Simulation summary

When Ni4Pt4Cu (space group I4/mmm) is calculated with GGA-PBEsol, the formation energy is -0.02 eV/atom.
When Ti4Mn16AlGa3 (space group P-43m) is calculated with vdW-DF2 (remark: doubtful: it includes the strain energy of another functional's geometry), the formation energy is -0.12 eV/atom.